First-principles data

With PBEsol, we obtain for BaLaNaS3 (space group Cmcm) a directionally averaged hole effective mass (harmonic mean) of 1.044 m_e and a maximum zone-centre vibrational frequency of the computational cell of 304.9 cm⁻¹. Calculations on Ti3MoRu2 (space group #123) with SG4 yield a density of states within about 0.2 eV of the Fermi energy of 0.676 states/eV per atom. With PET-OMat-S (machine-learned potential), we obtain for NiB (space group #63) a lowest zone-center optical phonon frequency (negative if imaginary) of 203.6 cm⁻¹. With r2SCAN, we obtain for ZrPt6Al (space group #123) a phonon resistivity ρph perpendicular to c at T = 300 K of 25.99 μΩ cm, a c-axis ρe-ph at 300 K of 27.29 μΩ cm, a λe-ph of 0.262 and an electron mean free path at 300 K of 7.836 nm.